{"formula": "Y2Co2Zn", "sg": "C2/c", "xc": "DFT (r2SCAN)", "bulk modulus [GPa]": 72}